theta-Al2O3, defect pair of Ga incorporated on the Al sublattice and Mg incorporated on the Al sublattice (Ga_Al–Mg_Al), charge 0, spin 1/2, on the Al site with 4 O at a mean 1.77 Å and the Al site with 6 O at a mean 1.93 Å, about C1 symmetry, nucleus: Mg with 6 O at 1.96 to 2.13 Å, part of the defect, 2.13 Å from the atom with the most spin; DD-PBE0 on HSE06 geometries (remark: HSE06, which gave the structure, may spread the hole too far; the isotropic part lacks core polarization); A_iso(²⁵Mg) 1.73 MHz; b(²⁵Mg) = (A∥ − a)/2 -0.29 MHz
cubic Mg1 O1 [Fm-3m, no. 225], defect pair of F incorporated on the O sublattice and Ga incorporated on the Mg sublattice (F_O–Ga_Mg), charge +1, spin 1/2, about C4v symmetry, nucleus: Mg with 6 O at 2.07 to 2.11 Å, 4.24 Å from the atom with the most spin, mean of 4 alike; DD-PBE0 on HSE06 geometries (remark: this charge is never the stable one; the isotropic part lacks core polarization); A_iso(²⁵Mg) -4.32 MHz; b(²⁵Mg) = (A∥ − a)/2 -0.31 MHz
monoclinic HfO2, defect pair of C incorporated on the O sublattice and Mg incorporated on the Hf sublattice (C_O–Mg_Hf), charge -1, spin 1/2, on the O site with 3 Hf at a mean 2.08 Å, about C1 symmetry, nucleus: Mg with 6 O at 2.10 to 2.30 Å and 1 C at 2.34 Å, part of the defect, 2.34 Å from the atom with the most spin; DD-PBE0 on HSE06 geometries (remark: this charge is never the stable one; the isotropic part lacks core polarization); A_iso(²⁵Mg) -0.73 MHz; b(²⁵Mg) = (A∥ − a)/2 -0.38 MHz
cubic C [Fd-3m, no. 227], Mg-vacancy complex (Mg_C–Va_C), charge -2, spin 1, about D3d symmetry, nucleus: Mg with 6 C at 2.06 to 2.07 Å, part of the defect, 2.06 Å from the atom with the most spin; DD-PBE0 on HSE06 geometries (remark: the isotropic part lacks core polarization); A_iso(²⁵Mg) 9.35 MHz; b(²⁵Mg) = (A∥ − a)/2 -0.23 MHz